Simulation summary

DFT (r2SCAN) gives Pd<sub>3</sub>NiSb<sub>8</sub> in R-3, #148 a volume of 22 A^3/atom. DFT (r2SCAN) predicts that an iron dopant on a copper site (site 1 of 2) in AgCu<sub>6</sub>In in P-6m2, #187 (1 out of 18) has a lattice constant a of 5.341 Å, a cell length c of 4.332 Å, an avg. dopant–NN distance (12 neighbors) of 2.667 Å and a ΔV/V (per-atom volumes) of 0.496 %. DFT (LDA) predicts that an ultrathin sheet of silver chromium thiophosphate in P2/c, #13 (layer count 1) (remark: not the ground state) has a total magnetic moment per atom of 0.3 μ_B/atom. DFT-PBEsol predicts that a gamma-zirconium monohydride(1 0 1) slab (d<sub>slab</sub> = 5.4 Å) has a surface energy per unit area of 1.7 J/m².